## KBiSn2O6 [No. 123]
PBEsol results
formation energy: -1.58 eV per atom

## RuCoNiSi6 [No. 44]
PBEsol results
formation energy: -0.48 eV per atom

## PbGePAs [No. 160]
r2SCAN results
remark: doubtful: it includes the strain energy of another functional's geometry
formation energy: 0.03 eV per atom

## ZrTi3O8 [No. 156]
MACE-MPA-0 (machine-learned potential) results
formation energy: -3.17 eV per atom

## Li2NbAsO6 [No. 146]
PW91 results
remark: doubtful: it includes the strain energy of another functional's geometry
formation energy: -1.98 eV per atom

## LaCo2GeSi [No. 129]
PBE results
formation energy: -0.61 eV per atom

## molybdenum monophosphide (MoP) [No. 194]
SevenNet-0 (machine-learned potential) results
formation energy: -0.67 eV per atom

## PbAg4Sb2 [No. 166]
vdW-DF-C09 results
remark: doubtful: it includes the strain energy of another functional's geometry
formation energy: 0.07 eV per atom